Calculated properties

r²SCAN+U predicts that copper zinc oxide (Cu<sub>3</sub>ZnO<sub>4</sub>) [P-43n] has a V/N of 10 A^3/atom.
r2SCAN meta-GGA gives AsO<sub>7</sub>Sm<sub>3</sub> [P2<sub>1</sub>/c] a V/N of 14 A^3/atom.